Simulation summary

## La5Pt2 [C2/c]
DFT (PBEsol) results
crystallographic density D_x: 8.64 g/cm3
N(E_F): 1.15 per eV per atom

## strontium gallate (SrGa2O4) [P2_1]
r2SCAN meta-GGA results
crystallographic density D_x: 4.77 g/cm3
E_compound − E_competing phases: 7 meV per atom
E_coh per atom: 5.14 eV/atom

## CuZnS4 [P2_1/c]
r2SCAN meta-GGA results
crystallographic density D_x: 4.23 g/cm3
E_compound − E_competing phases: 92 meV per atom
E_coh per atom: 3.20 eV/atom
N(E_F): 0.30 per eV per atom

## KH2BrCl2 [Imm2]
r2SCAN+rVV10 results
crystallographic density D_x: 2.23 g/cm3
E_compound − E_competing phases: 11 meV per atom
E_coh per atom: 2.70 eV/atom

## Cu2ZrBr3Cl3 [R3]
r2SCAN+D4 results
crystallographic density D_x: 4.14 g/cm3
E_compound − E_competing phases: 49 meV per atom

## GaAl2 [I4/mmm]
r2SCAN meta-GGA results
crystallographic density D_x: 4.08 g/cm3
N(E_F): 0.368 per eV per atom

## Tl3InCl4 [Im-3m]
r2SCAN+rVV10 results
crystallographic density D_x: 6.64 g/cm3
E_compound − E_competing phases: 25 meV per atom
E_coh per atom: 3.02 eV/atom

## NaBiS2 [C2/c]
r2SCAN meta-GGA results
crystallographic density D_x: 5.09 g/cm3
E_coh per atom: 3.18 eV/atom

## NaMnSb [P4/nmm]
r2SCAN meta-GGA results
crystallographic density D_x: 4.47 g/cm3
E_compound − E_competing phases: -152 meV per atom
E_coh per atom: 2.80 eV/atom
observed: density = 4.39 g/cm³ (Cu2Sb type, measured density)

## ordered Li2MgGa0.5Al0.5 [P-4m2]
DFT (PBE) results
crystallographic density D_x: 2.02 g/cm3
E_compound − E_competing phases: 11 meV per atom
E_coh per atom: 2.12 eV/atom
N(E_F): 0.29 per eV per atom

## Ce3ThN4Te2 [P4mm]
r2SCAN meta-GGA results
crystallographic density D_x: 7.65 g/cm3
E_compound − E_competing phases: 4 meV per atom
E_coh per atom: 6.02 eV/atom

## NaGaSeS [Ima2]
r2SCAN+rVV10 results
crystallographic density D_x: 3.99 g/cm3
E_compound − E_competing phases: 24 meV per atom
E_coh per atom: 3.53 eV/atom

## LaCrF6 [R-3]
r2SCAN meta-GGA results
crystallographic density D_x: 5.38 g/cm3
E_compound − E_competing phases: 43 meV per atom
E_coh per atom: 5.35 eV/atom

## Nb2TeI3 [C2/m]
r2SCAN+rVV10 results
crystallographic density D_x: 6.35 g/cm3
E_coh per atom: 4.00 eV/atom

## Sr2SbTe2F3 [P4/nmm]
rev-vdW-DF2 results
crystallographic density D_x: 5.28 g/cm3

## double perovskite Ca2InNbO6
r2SCAN meta-GGA results
crystallographic density D_x: 5.11 g/cm3
E_compound − E_competing phases: -7 meV per atom
E_coh per atom: 5.91 eV/atom

## YCuH2 [P-6m2]
r2SCAN meta-GGA results
crystallographic density D_x: 5.04 g/cm3
E_coh per atom: 3.38 eV/atom
N(E_F): 0.252 per eV per atom

## HoOI [P4/nmm]
r2SCAN+D4 results
crystallographic density D_x: 7.25 g/cm3
E_compound − E_competing phases: -135 meV per atom

## calcium metaborate (CaB2O4) [C2]
r2SCAN+rVV10 results
crystallographic density D_x: 2.77 g/cm3
E_compound − E_competing phases: 35 meV per atom
E_coh per atom: 6.69 eV/atom
observed: CaB2O4 (II, Pccn): density = 2.885 g/cm³ (high-pressure form made at 12-15 kbar)

## NaVO3 [Cc]
r2SCAN meta-GGA results
crystallographic density D_x: 3.68 g/cm3
E_coh per atom: 5.30 eV/atom
observed: NaVO3 (β, metamunirite, Pnma): density = 2.92 g/cm³ (calculated from unit cell, X-ray)

## LuTl [Pm-3m]
r2SCAN meta-GGA results
crystallographic density D_x: 12.33 g/cm3
E_compound − E_competing phases: 30 meV per atom
E_coh per atom: 3.51 eV/atom
N(E_F): 0.72 per eV per atom

## LiF [I41md]
r2SCAN+rVV10 results
crystallographic density D_x: 1.69 g/cm3
E_compound − E_competing phases: 249 meV per atom
E_coh per atom: 4.21 eV/atom
observed: LiF (Fm-3m): cohesive energy = 204 kcal/mol (six-coordinate structure); LiF (cubic, Fm-3m): density = 2.635 g/cm³ (293 K)

## ZrNbSb [I4/mmm]
r2SCAN meta-GGA results
crystallographic density D_x: 7.99 g/cm3
E_compound − E_competing phases: -28 meV per atom
E_coh per atom: 5.52 eV/atom
N(E_F): 0.58 per eV per atom

## PrPdCd4 [Cmmm]
r2SCAN meta-GGA results
crystallographic density D_x: 8.59 g/cm3
N(E_F): 0.50 per eV per atom